Simulation summary

HSE06 on r2SCAN geometries predicts that an O atom (bonded to 2 In and 2 Zn; 3.42 Å from the defect) at interstitial H (charge -1; as H on metal; nearest metals Ga at 1.6 Å, Ga at 2.1 Å, Zn at 3.3 Å, In at 3.3 Å and Ga at 3.3 Å) in amorphous-phase InGaZnO4 (remark: such values missed their lab check; a learned potential made the glass; usually not the lowest form at this charge) has a quadrupole coupling C_Q of ¹⁷O of -3.65 MHz.